First-principles data

crystal & symmetry & method & screening parameter [Å⁻¹] \\
\hline
wurtzite-kesterite Ag$_2$ZnSiS$_4$ & - & a fit to the RPA's screening (on r2SCAN's bands) & 1.28 \\
ordered Ga$_{0.25}$Al$_{0.75}$N & Pm & a fit to the RPA's screening (on r2SCAN's bands) & 1.40 \\